Formula; Space group; Method; Result
TlCo2PaO6; Cmcm; r²SCAN+U; "electrons per atom (filled shells, Pa 6d) 1.6; band centre from the valence band top (filled shells, Pa 6d) -3.16 eV; electrons per atom (filled shells, Pa 5f) 1.5; band centre from the valence band top (filled shells, Pa 5f) -1.79 eV; electrons per atom (filled shells, O 2p) 4.8; band centre from the valence band top (filled shells, O 2p) -2.16 eV"
PdZnIn4; P4/mmm; DFT (r2SCAN); "elastic constant (C11) 105 GPa; elastic constant (C12) 48.9 GPa; elastic constant (C13) 48.9 GPa; elastic constant (C33) 92.6 GPa; elastic constant (C44) 30.8 GPa; elastic constant (C66) 22.8 GPa"
tetragonal Ag2AlBS4; I-4; DFT (r2SCAN); bulk modulus 83 GPa
NH4Sn(C2O4)F; P21/c; r²SCAN+rVV10; "mean Bader basin volume (N) 15.2 Å³; mean Bader basin volume (H) 2.5 Å³; mean Bader basin volume (Sn) 23.9 Å³; mean Bader basin volume (C) 5.1 Å³; mean Bader basin volume (O) 15.5 Å³; mean Bader basin volume (F) 15.7 Å³"
RuIr5; P4/mmm; DFT (r2SCAN); "interband ε2 (0.5 eV) 83; interband ε2 (0.75 eV) 58; interband ε2 (1 eV) 49; interband ε2 (1.25 eV) 40; interband ε2 (1.5 eV) 39; interband ε2 (2 eV) 37"
Sc3AuAl3Ge2; P-62m; DFT (r2SCAN); states at the Fermi level 0.60 per eV per atom
monoclinic AgGeNbO5; C2/c; DFT (r2SCAN); "field gradient Vzz (Nb) -8.00 ×10²¹ V/m²; field gradient's asymmetry (Nb) 0.82; quadrupole coupling size (Nb) 61.9 MHz; highest NQR line (Nb) 9.73 MHz"
triclinic C9H10NO12Pr; P-1; r²SCAN+rVV10; "elastic constant (C44) 13.9 GPa; elastic constant (C55) 31.9 GPa; elastic constant (C66) 14.8 GPa; elastic constant (C14) 1.0 GPa; elastic constant (C15) -7.6 GPa; elastic constant (C16) -1.4 GPa"
monoclinic TiGeO4; P21/c; r²SCAN shifted to the HSE06 gap; "onset of direct absorption at 1 per μm 3.90 eV; computed onset above band gap 0.67 eV; onset of direct absorption at 10 per μm 4.55 eV; direct absorption at 589 nm 0.00 per μm; efficiency of an ideal solar cell 0.5 μm thick by direct absorption 0.3 %"
cubic HfIrCu4; F-43m; DFT (r2SCAN); "mean Bader basin volume (Hf) 12.5 Å³; mean Bader basin volume (Ir) 20.4 Å³; mean Bader basin volume (Cu) 11.4 Å³"
triclinic CoRe2O8·4H2O; P-1; r²SCAN+U+rVV10; computed band gap 3.16 eV
Pr2Ge2O7; P1; DFT (r2SCAN); "hole mass (at 17° from the normal to the ac plane) 7.9 m_e; hole mass (at 18° from c) 13 m_e; hole mass (at 11° from a) 26 m_e"
monoclinic Rb2CrI5; Cm; r²SCAN+U+rVV10; "nearest neighbours (Cr–I) 2.60 Å; nearest neighbours (Rb–I) 3.84 Å"
orthorhombic Mn3Ir4Ga; Pmmm; DFT (r2SCAN); "log moment slope with log volume 0.37; hydrostatic bulk modulus 234 GPa"
ScMn2Pd8; C2/m; DFT (r2SCAN); "states at the Fermi level per eV per atom of its element (Sc 3d) 0.26; states at the Fermi level per eV per atom of its element (Mn 3d) 0.15; states at the Fermi level per eV per atom of its element (Pd 4d) 0.19"
Y3GaSi; Cmmm; DFT (r2SCAN); computed band gap 0.00 eV
triclinic C15H12N4S; P-1; r²SCAN + SOC; "valence spin splitting 0.00 meV; valence spin splitting coefficient α 0.00 eV Å; conduction spin splitting 0.00 meV; conduction spin splitting coefficient α 0.00 eV Å"
monoclinic MnVSe4; C2/m; r²SCAN+rVV10; "quadrupole coupling size (V) 4.76 MHz; highest NQR line (V) 1.00 MHz"
monoclinic K2PbSc2O6; C2/m; DFT (r2SCAN); "electrons per atom (filled shells, Sc 3d) 1.2; band centre from the valence band top (filled shells, Sc 3d) -1.86 eV; electrons per atom (filled shells, O 2p) 5.0; band centre from the valence band top (filled shells, O 2p) -1.31 eV"
orthorhombic SrIrSb; Pnma; DFT (r2SCAN); "colour CIELAB (L*) 68; colour CIELAB (a*) 8; colour CIELAB (b*) 7; colour CIELAB (C*) 10"
Sr11(CN2)2N6; P42/mnm; DFT (r2SCAN); "mean Bader charge (Sr) 1.41 e; mean Bader charge (C) 1.58 e; mean Bader charge (N) -1.86 e"
tetragonal Ni2Rh2GeSi; P4mm; DFT (r2SCAN); volume 12.5 Å³/atom
tetragonal BaSr2Zn6Al3; P4/mmm; DFT (r2SCAN); bulk modulus 44 GPa
IrPt3Sb8; R-3; DFT (r2SCAN); "plasma frequency 3.17 eV; rms Fermi velocity 5.68 ×10⁵ m/s; resistivity times mean free path 29.8 ×10⁻¹⁶ Ω m²; lowest plasma frequency 3.16 eV; highest plasma frequency 3.17 eV; resistivity times mean free path along best axis 29.6 ×10⁻¹⁶ Ω m²"